Ni$_{3}$Pd$_{2}$In$_{8}$ in Cmmm was studied in r2SCAN, where its lightness in the CIE L*a*b* color space equals 77, its a* coordinate in CIELAB color space equals 0.00, its CIELAB yellow-blue coordinate b* equals -6 and its metric chroma C*$_{ab}$ equals 6.
Within r2SCAN, Zr$_{3}$Rh$_{2}$Pd in Cmmm is found to have a N(E$_{F}$) of 0.96 per eV per atom.
Within r2SCAN, Ni5ZnB2 in Immm is found to have an optical reflectivity R at 450 nm of 50 %, an optical reflectivity R at 550 nm of 52 %, an optical reflectivity R at 633 nm of 61 % and an optical reflectivity R at 650 nm of 61 %.
Within r2SCAN+U, Pb$_{2}$InNpCl$_{8}$ in P2/m is found to have a nearest-neighbour bond length d(Np–Cl) of 2.75 Å, a nearest-neighbour bond length d(Pb–Cl) of 2.82 Å and a nearest-neighbour bond length d(In–Cl) of 3.09 Å.